O6 Sb1 Sc1 Sr2 in P2$_{1}$/c by r2SCAN meta-GGA => band edge's slope at 300 K (conduction edge at a fixed lattice) -0.35 meV/K, band edge's zero point shift (conduction edge at a fixed lattice) -265 meV, band edge's shift at 300 K (conduction edge at a fixed lattice) -319 meV
sinoite (Si$_{2}$ON$_{2}$) by r2SCAN meta-GGA => band edge's slope at 300 K (conduction edge at a fixed lattice) -0.31 meV/K, band edge's zero point shift (conduction edge at a fixed lattice) -234 meV, band edge's shift at 300 K (conduction edge at a fixed lattice) -282 meV
Ba1 Cu2 Te2 in Pnma by r2SCAN meta-GGA => band edge's slope at 300 K (conduction edge at a fixed lattice) -0.11 meV/K, band edge's zero point shift (conduction edge at a fixed lattice) -18 meV, band edge's shift at 300 K (conduction edge at a fixed lattice) -45 meV
AgAlSi3O8 in P-1 by r2SCAN meta-GGA => band edge's slope at 300 K (valence edge at a fixed lattice) 1.08 meV/K, band edge's zero point shift (valence edge at a fixed lattice) 572 meV, band edge's shift at 300 K (valence edge at a fixed lattice) 810 meV